orthorhombic MgB$_{4}$ (space group Pnma); r2SCAN; Frohlich coupling (hole) 0.55; Frohlich coupling (electron) 0.73
tetragonal BaCdSbF (space group P4/nmm), positive charge carriers (holes); HSE06 with spin–orbit coupling; highest power factor over relaxation time (300 K) 5.3 ×10¹⁰ W/(m K² s); highest power factor over relaxation time (600 K) 16 ×10¹⁰ W/(m K² s); highest power factor over relaxation time (900 K) 30 ×10¹⁰ W/(m K² s)
monoclinic SrTiO$_{3}$ (space group P2$_{1}$/m); r2SCAN; rms displacement along one axis (O, 0 K) 6.2 pm; rms displacement along one axis (O, 300 K) 10.6 pm; rms displacement along one axis (Ti, 0 K) 3.9 pm; rms displacement along one axis (Ti, 300 K) 7.5 pm; rms displacement along one axis (Sr, 0 K) 4.1 pm; rms displacement along one axis (Sr, 300 K) 9.1 pm
monoclinic Na$_{2}$Mn(SO$_{4}$)$_{2}$ (space group C2/c); HSE06; electronic permittivity 2.44; refractive index 1.56; birefringence 0.015; reflectance below the gap 0.048; electronic polarisability 12.3 Å³ per formula unit
NaSi3BO8 (space group P-1); r2SCAN; rms displacement along one axis at 0 K (Na) 0.072 Å; rms displacement along one axis at 0 K (Si) 0.041 Å; rms displacement along one axis at 0 K (B) 0.051 Å; rms displacement along one axis at 0 K (O) 0.057 Å
rhombohedral ZnAlAsSe (space group R3m), CB electrons; r²SCAN with spin–orbit coupling; highest power factor over relaxation time (with a coefficient of at least 100 microvolt per K, 300 K) 1.5 ×10¹⁰ W/(m K² s); highest power factor over relaxation time (with a coefficient of at least 100 microvolt per K, 600 K) 4.6 ×10¹⁰ W/(m K² s)
AgI (space group F-43m), electrons; HSE06 with spin–orbit coupling; highest power factor over relaxation time (300 K) 1.9 ×10¹⁰ W/(m K² s); highest power factor over relaxation time (600 K) 5.1 ×10¹⁰ W/(m K² s); highest power factor over relaxation time (900 K) 9.1 ×10¹⁰ W/(m K² s)
monoclinic SrGeO$_{3}$ (space group C2/c), CB electrons; HSE06 with spin–orbit coupling; Seebeck coefficient at 900 K (doping 1e+18 per cm³) -525 μV/K; Seebeck coefficient at 900 K (doping 1e+19 per cm³) -329 μV/K; Seebeck coefficient at 900 K (doping 1e+20 per cm³) -149 μV/K
trigonal Ca$_{2}$MgO$_{3}$ (space group P$\bar{3}$m1); r2SCAN (remark: without LO-TO splitting); highest zone-center phonon 571 cm⁻¹
tetragonal ZnMnAl$_{4}$Se$_{8}$ (space group P$\bar{4}$); r²SCAN+rVV10 and HSE06 (remark: signs depend on the cell's orientation); piezoelectric stress coefficient (e14) 0.11 C/m²; piezoelectric stress coefficient (e15) 0.00 C/m²; piezoelectric stress coefficient (e31) -0.01 C/m²; piezoelectric stress coefficient (e36) 0.14 C/m²
cubic ordered Mg$_{0.75}$Hg$_{0.25}$Te (space group P$\bar{4}$3m), positive charge carriers (holes); HSE06 with spin–orbit coupling; Seebeck coefficient at 600 K (doping 1e+18 per cm³) 613 μV/K; Seebeck coefficient at 600 K (doping 1e+19 per cm³) 415 μV/K; Seebeck coefficient at 600 K (doping 1e+20 per cm³) 225 μV/K; Seebeck coefficient at 600 K (doping 1e+21 per cm³) 85 μV/K
orthorhombic Na$_{2}$AuAs (space group Cmcm); r2SCAN; nearest neighbours (Au–As) 2.51 Å; nearest neighbours (Na–As) 2.98 Å